Computed values

Task: estimate the WC result for SrZnSi3 (I4mm).
Answer: electronic density of states near the Fermi level (within about 0.2 eV) 0.316 states/eV per atom

Task: estimate the DFT (LDA) result for Cd₂ZnTe₃ (Imm2) ((010) biaxial strain, ε = -3%) (remark: without LO-TO splitting).
Answer: highest-frequency Γ mode without LO–TO splitting 193 cm⁻¹

Task: estimate the Vashishta (force field) result for 4H-SiC (P63mc) (-4.5% biaxial strain in the (0001) plane).
Answer: strain energy per atom 68.14 meV/atom and mean in-plane normal stress in the tension-positive convention -25.99 GPa

Task: estimate the DFT-r2SCAN result for Ge₂SbGaTe₅ (P3m1) ((0001) biaxial strain, ε = +1%).
Answer: computed band gap Eg 0.00 eV